Computed values

1. Sc₃Ru₂Ag [P4/mmm]: r2SCAN meta-GGA states at the Fermi level 0.46 per eV per atom
2. IrBi₄ [R-3m]: r2SCAN+rVV10 states at the Fermi level 0.23 per eV per atom